Computed values

Formula; Space group; Theory; Colour CIELAB (L*); Colour CIELAB (a*); Colour CIELAB (b*); Colour CIELAB (C*)
MgHf2In; P4/mmm; DFT (r2SCAN); 75; 1; 0.00; 1